trigonal Ru₂Ni₅Ge₂Si₂ (space group P3m1, trigonal), Al substituting for Ni (next to 1 Ge, 3 Ni, 6 Ru and 4 Si), 1/15 substitution / GGA-PBEsol / N(E) within ~0.4 eV of E_F 0.526 states/eV per atom
orthorhombic Pt₆Ni₅P (space group Immm, orthorhombic), Pd substituting for Ni (site 3 of 3), 6.67% Pd-doped / GGA-PBEsol / N(E) within ~0.4 eV of E_F 1.291 states/eV per atom / spin polarisation near the Fermi level -37.41 % / M_tot per cell 11.38 μ_B / maximum atom-resolved spin moment 0.703 μ_B
CaScIn6 (space group P4/mmm) / optB88-vdW / N(E) within ~0.4 eV of E_F 0.502 states/eV per atom
orthorhombic TaNbFe₂B₂ (space group Amm2, orthorhombic) / GGA-PBEsol / N(E) within ~0.4 eV of E_F 0.418 states/eV per atom / spin polarisation near the Fermi level -9.53 % / maximum atom-resolved spin moment 2.134 μ_B
orthorhombic Ti₂W₂CrMoCo₁₀ (space group Imm2, orthorhombic) / r²SCAN / N(E) within ~0.4 eV of E_F 0.934 states/eV per atom / spin polarisation near the Fermi level -6.26 % / maximum atom-resolved spin moment 2.144 μ_B
tetragonal Y₅Sn₃ (space group I4/mcm, tetragonal) / HSE / N(E) within ~0.4 eV of E_F 0.768 states/eV per atom
V2Pd5Au (space group I4/mmm) / r²SCAN (remark: not the ground state) / N(E) within ~0.4 eV of E_F 0.665 states/eV per atom / spin polarisation near the Fermi level 64.79 % / maximum atom-resolved spin moment 1.930 μ_B / mixing enthalpy with respect to Pm3̄m VPd₃ and Pm3̄m VAu₃ -34.78 meV per atom
hexagonal ScMnPb (space group P6̄2m, hexagonal) / vdW-DF / N(E) within ~0.4 eV of E_F 0.921 states/eV per atom / spin polarisation near the Fermi level -39.91 % / maximum atom-resolved spin moment 2.839 μ_B
monoclinic Mo₃VS₂Se₆ (space group Pm, monoclinic) / r²SCAN / N(E) within ~0.4 eV of E_F 0.289 states/eV per atom
rhombohedral Sc₂NO (space group R3̄m, rhombohedral), W substituting for Sc, 1/26 substitution / r2SCAN-L / N(E) within ~0.4 eV of E_F 0.269 states/eV per atom
trigonal TaWMo₃N₅ (space group P3m1, trigonal) / HSE / N(E) within ~0.4 eV of E_F 0.396 states/eV per atom
triclinic La₆IrP₂Se₃ (space group P1̄, triclinic), Te substituting for Se (site 2 of 2), 1/9 substitution / r2SCAN+SOC / N(E) within ~0.4 eV of E_F 0.521 states/eV per atom